DFT results

MACE-MPA-0 (machine-learned potential) predicts that Mg₂AuAgZnCd (space group No. 156) (SL with (m, n) = (2, 2)) has a formation energy of -0.22 eV per atom.
rSCAN gives Ti₂InN (space group No. 194) a calculated bandgap of 0.00 eV. As measured, Ti2InN (P63/mmc) has a band gap of 0 eV (Cr2AlC type, a metal, no gap).